First-principles data

crystal & symmetry & functional & net moment [μB/atom] \\
\hline
AuCs$_4$Sn$_3$ & I$\bar{4}$ & DFT-r2SCAN & 0.00 \\